Simulation summary

We ran LAK on r2SCAN geometries on an O atom (bonded to 2 In, 1 Ga and 1 Zn; 3.69 Å from the defect) at an O vacancy holding one H (charge -1; as H on metal; the missing O was bonded to 1 In, 1 Ga and 1 Zn; nearest metals Ga at 1.4 Å, In at 1.7 Å, Zn at 2.2 Å, Zn at 3.3 Å and In at 3.5 Å) in amorphous InGaZnO$_{4}$ (remark: such values missed their lab check; a learned potential made the glass; metals trap two of the electrons, and in HSE06 such forms are almost never as stable as charge +1) and found that its ¹⁷O NMR quadrupolar coupling parameter C_Q is -2.37 MHz.